[PET-MAD-S 1.6 (machine-learned potential)] ZrTi3Ru2 (P4/mmm), Mg substituting for Ti (13-fold site), 1 in 12: substitution energy = 0.49 eV
[HSE06 hybrid DFT] Na5Cl4Br (C2/m), (010) surface, 4.0 Å film: ionisation energy = 7.23 eV
[TM] GeSe2 (germanium(IV) selenide) (C2/m), P_Se, 1 in every 24 substituted: total magnetization of the cell = 1 Bohr magnetons, largest local spin magnetic moment μ_spin = 0.331 Bohr magnetons
[AM05] Zr4AlAs (P4/mcc), neutral Zr vacancy, 24-atom cell, from the pure elements (remark: doubtful: it includes the strain energy of another functional's geometry): formation energy = 3.83 eV